DFT results

crystal  space group  system  experiment  functional  remark  CBM depth below vacuum [eV]
Cu3GeO4  Pmn21  (110) surface, 8.3 Å film  -  HSE12  doubtful  5.05
MgZnO2  P4/nmm  (100) surface, 9.0 Å film  -  HSE06 hybrid DFT  -  3.14
Br2K2ORb2(1 0 0) slab  I4/mmm  slab thickness = 10.3 Å  -  r2SCAN meta-GGA  -  1.24
Ba2S3Sr(1 0 0) slab  Immm  slab thickness = 11.0 Å  -  vdW-DF3-opt2  -  2.38
PdSnSe4  -  sheet  -  EV93  -  4.60
Cu2LaO4Y(11-20) slab  P-3m1  slab thickness = 3.7 Å  -  DFT (PBEsol)  -  2.00
AsCuMg  -  (11-20)-oriented film, approximately 8 Å thick, indexed in the unit cell of the ordered structure  -  HSEsol+SOC  doubtful: this k-mesh is coarse for a metal  4.03
Se3Sn2Sr(10-10) slab  P-3m1  slab thickness = 3.7 Å  -  HSE06 hybrid DFT  -  3.91
Cd5MgTe6(0 1 0) slab  Cm  slab thickness = 13.7 Å  -  HSE06 hybrid DFT  -  3.70
Pb3SeTe2(1 0 0) slab  Pmmn  slab thickness = 8.9 Å  -  HSE03  -  3.67
N2NbOY(0 1 0) slab  Pmc21  slab thickness = 6.2 Å  -  DFT (PBEsol)  -  4.02
Sn2Ge3Se2Te3  R3m  (11-20) surface, 8.3 Å film  -  HISS  -  3.97
Cd2S4SeZn3(1 0 0) slab  I-4m2  slab thickness = 5.9 Å  -  HSE06 hybrid DFT  -  3.44
InPRb(0 1 0) slab  C2/m  slab thickness = 6.2 Å  -  r2SCAN meta-GGA  -  2.49
CaSiZn(11-20) slab  P63/mmc  slab thickness = 4.2 Å  -  HSE06 hybrid DFT  doubtful: this k-mesh is coarse for a metal  2.83
CuKTe(11-20) slab  P63/mmc  slab thickness = 4.4 Å  -  HSE12s  -  1.89
Al2GeO5  Cmcm  (001) surface, 4.7 Å film  -  DFT (PBEsol)  -  3.31
Bi2Co2ScTa(1 0 0) slab  Pmn21  slab thickness = 8.6 Å  -  HISS+SOC  -  3.70
Cu2Se3Si(0 1 0) slab  Cc  slab thickness = 11.6 Å  -  DFT (PBEsol)  -  4.89
Li2S  P63/mmc  (11-20) surface, 5.8 Å film  -  LAK  -  1.98
Cd2HgSSe2(11-20) slab  P3m1  slab thickness = 10.6 Å  -  HISS  -  4.33
PtS2  -  neutral Pt-on-S antisite in a sheet, 36-atom cell  -  HSE12  doubtful  4.14
AuGaTe2  Ibam  sheet, 1 layer  -  rev-vdW-DF2  -  4.34
Pb3Zn2S5  C2/m  (010) surface, 8.2 Å film  -  HSE06 hybrid DFT  -  3.24
GaAlN2  Pna21  (100) surface, 8.2 Å film  -  WC  -  3.51
zinc telluride  R-3m  2D sheet, 2-layer-thick film  ZnTe (F-43m): electron affinity = 3.5 eV (300 K)  PBEsol+D3(BJ)  -  4.29
K2PtCl6-type potassium hexachlorotitanate(1 1 1) slab  -  slab thickness = 16.9 Å  -  TM  -  4.47
BaCuSF  -  (100) film, about 8 Å thick  -  HSE06 hybrid DFT  -  1.39
BaBi2CaZn(1 0 0) slab  Cmc21  slab thickness = 9.5 Å  -  vdW-DF3-opt1  -  3.37
Br5Cs2Ni(1 0 0) slab  I4mm  slab thickness = 18.8 Å  -  HISS  -  6.12
Al2Ga3P4Sb(11-20) slab  R3m  slab thickness = 5.9 Å  -  HISS  -  4.79
I2S2Zr  -  Te at the S position (Te_S) (site 2 of 2) in a sheet, site fraction 1/12  -  DFT-LDA  -  4.87